1. slab model of the monoclinic ZrO2 (010) surface (P21/c, free-standing, 6 cation layers), with 1 NH3 taken up on each face per 27 Å² cell: one-shot HSE06 on r2SCAN+rVV10 orbitals and geometries (remark: not checked against measurements; sensitive to the arrangement of H) ionization potential change ΔI compared with the bare slab (bulk valence band top to vacuum level, both faces averaged) -1.42 eV